## quartz (SiO2) (P3221), silver interstitial defect, charge 0, spin 1/2, about C2 symmetry, nucleus: O with 2 Si at 1.60 to 1.63 Å, 3.68 Å from the atom with the most spin, mean of 2 alike
DFT-HSE06 results
remark: this charge is never the stable one
principal ¹⁷O hyperfine value (smallest in size): -8.46 MHz
principal ¹⁷O hyperfine value (middle in size): -8.55 MHz
principal ¹⁷O hyperfine value (largest in size): -13.0 MHz
core-polarization part of the isotropic ¹⁷O hyperfine coupling: 0.82 MHz

## theta-Al2O3 (C2/m), vacancy of Al next to a vacancy of O, charge +2, spin 3/2, on the Al site with 4 O at a mean 1.77 Å and the O site with 3 Al at a mean 1.83 Å, about Cs symmetry, nucleus: O with 2 Al at 1.90 to 1.91 Å, with the most spin
DFT-HSE06 results
remark: the ground state is unsure
principal ¹⁷O hyperfine value (smallest in size): 28.6 MHz
principal ¹⁷O hyperfine value (middle in size): 29.2 MHz
principal ¹⁷O hyperfine value (largest in size): -104 MHz
core-polarization part of the isotropic ¹⁷O hyperfine coupling: 37.7 MHz

## monoclinic HfO2 (P21/c), C on O's site next to interstitial F, charge 0, spin 1/2, on the O site with 3 Hf at a mean 2.08 Å, about C1 symmetry, nucleus: O with 4 Hf at 2.10 to 2.26 Å, 2.72 Å from the atom with the most spin
DFT-HSE06 results
remark: a lower, rearranged state exists
principal ¹⁷O hyperfine value (smallest in size): -13.1 MHz
principal ¹⁷O hyperfine value (middle in size): -13.2 MHz
principal ¹⁷O hyperfine value (largest in size): -23.5 MHz
core-polarization part of the isotropic ¹⁷O hyperfine coupling: 2.43 MHz